{"compound": "cubic NaCl(100)/cubic PbTiO₃(100) stack", "method": "r2SCAN+rVV10", "ideal work of separation [J/m2]": 1.06, "minimum atom–atom distance between film and substrate [Å]": 2.53, "interface dipole [eV]": 0.361}
{"compound": "I41/amd HfSiO4(110) on P41212 TeO2(101)", "method": "r2SCAN+rVV10", "ideal work of separation [J/m2]": 0.580, "minimum atom–atom distance between film and substrate [Å]": 2.05, "interface dipole [eV]": 0.732}